Sn(NMe2)4 adsorbed on Mo(110), with half a layer of O in threefold hollows (2×1), molecular adsorbate, areal density 0.89 nm⁻²
functional: r2SCAN+rVV10
shortest adsorbate–surface N–Mo distance: 2.30 Å
shortest adsorbate–surface Sn–O distance: 2.25 Å
largest change in Sn-N bond length on adsorption: 0.236 Å
largest change in C-N bond length on adsorption: 0.032 Å
largest change in C-H bond length on adsorption: -0.012 Å